Computed values

bare Ru(0001), reaction C8H18O3P* + H2O → OctPO3H2 + OH* at a full inhibitor layer of octylphosphonic acid (bound by OctPO3H2 → PC8H18O3* + ½ H2; 5.7 per nm²), 1.57 nm² cell / rev-vdW-DF2//r²SCAN+rVV10 (remark: r2SCAN+rVV10 missed its lab check on layers' densities and losses; other bonds change too) / reaction energy to the fully separated products, referenced to the separated reactants 1.76 eV
clean (100)-oriented TiN surface, dicarbonyl(cyclopentadienyl)(ethyl)ruthenium adsorbed on a full inhibitor layer of bis(dimethylamino)dimethylsilane (bound by SiMe2(NMe2)2 → SiC4H12N* + C2H6N*; 1.1 per nm²), 1.78 nm² of surface per supercell / optB88-vdW//r²SCAN+rVV10 (remark: not checked against measurements; its electronic state is in doubt) / molecular adsorption energy, E(surface + molecule) − E(surface) − E(molecule) -0.95 eV
amorphous HfO2 with 6.7 OH per nm², reaction [C6H6N]* + GaCl3 → Cl* + [C6H6N]GaCl2 at a full inhibitor layer of aniline (bound by aniline + OH* → C6H6N* + H2O; 4.2 per nm²), 1.19 nm² cell, gas at 10 Pa / transition-state theory on r²SCAN+rVV10 (remark: not checked against measurements; from a constrained structure, not a true saddle; in the adsorbed product the ligand only bridges to the surface; one patch of a glass that a learned potential made; the top may be a constrained point on the way into the layer; with estimated vibrations) / log10(net TOF / s⁻¹) at 150 °C, without competing reactions -0.3 / log10(net TOF / s⁻¹) at 250 °C, without competing reactions -0.4 / log10(net TOF / s⁻¹) at 350 °C, without competing reactions -0.5
clean tungsten (110) surface, WF6 adsorbed on a full inhibitor layer of acetic acid (bound by AcOH → C2H3O2* + ½ H2; 7.4 per nm²), less one molecule per cell,, 1.48 nm² of surface per supercell / r²SCAN+rVV10 (remark: not checked against measurements; the adsorbed precursor is ionized, so this holds only at about one per cell) / molecular adsorption energy, E(surface + molecule) − E(surface) − E(molecule) -1.12 eV
hydrogen-terminated silicon (110) surface with one H atom on each topmost Si, reaction Ru(tmm)(CO)3 → Ru(tmm)(CO)2* + CO (Ru(tmm)(CO)3 = tricarbonyl(trimethylenemethane)ruthenium), 1.25 nm² of surface per supercell / rev-vdW-DF2//r²SCAN+rVV10 (remark: not checked against measurements) / reaction energy to the adsorbed products, relative to the separated reactants 0.63 eV / reaction energy to the fully separated products, referenced to the separated reactants 0.77 eV / desorption energy of the gaseous by-product 0.14 eV
methyl-functionalized amorphous SiO2 (model of SiOCH) with 2.8 Si-CH3/nm² and 1.4 OH/nm², reaction O-H* + TiI4 → O-TiI3* + HI at a full inhibitor layer of (dimethylamino)trimethylsilane (bound by SiMe3(NMe2) + H* → SiC3H9* + C2H7N; 0.7 per nm²), 1.45 nm² of surface per supercell / rev-vdW-DF2//r²SCAN+rVV10 (remark: not checked against measurements; one patch of a glass that a learned potential made; the slab may have a lower form) / apparent activation energy relative to the separated reactants 0.56 eV / reaction barrier from the adsorbed state 1.11 eV / increase in TS energy caused by the inhibitor, relative to the uninhibited surface, each at its best site 0.59 eV / reaction energy to the adsorbed products, relative to the separated reactants 0.07 eV / reaction energy to the fully separated products, referenced to the separated reactants 0.40 eV
clean copper (111) surface, (ethylcyclopentadienyl)(pyrrolyl)ruthenium adsorbed on a full inhibitor layer of butanethiol (bound by BuSH → C4H9S* + ½ H2; 6.1 per nm²), 1.48 nm² surface unit cell, gas-phase pressure of 10 Pa / transition-state theory on rev-vdW-DF2//r²SCAN+rVV10 (remark: not checked against measurements; with estimated vibrations) / log10 θ_eq of the intact molecule at 250 °C, neglecting reactions -11.3